At the r2SCAN+rVV10 level, the NF₃/MgO(100) adsorption system with a bare substrate (undissociated, 0.71 molecules/nm²) (remark: at best metastable, as a reacted form is lower in r2SCAN+rVV10) shows a net Bader charge of the adsorbate of -0.05 e and an adsorption-induced vacuum level shift of -0.03 eV.